Calculated properties

Task: estimate the r2SCAN+rVV10 result for the tetragonal polymorph of HfO2 (P42/nmc) with 3.12% of its cation sites taken by Lu and 3.12% by Nb (stress-free, one quasi-random Hf30LuNbO64 cell).
Answer: mean Bader net atomic charge on lutetium 2.23 e, mean Bader net atomic charge on hafnium 2.74 e, mean Bader net atomic charge on niobium 2.84 e and mean Bader net atomic charge on oxygen -1.36 e